Calculated properties

Within DD-r2SCANH+SOC, SnGe3S2Te2 [Pm] is found to have a calculated maximum gap around the Fermi energy of 0.640 eV and a calculated energy separation between the highest filled and lowest empty states of 0.640 eV. Within r2SCAN+SOC, an In_Al center in Sc3CoAl3Sn2 [P31m] (1 out of 9) (remark: doubtful: it includes the strain energy of another functional's geometry) is found to have a substitution energy of 0.55 eV.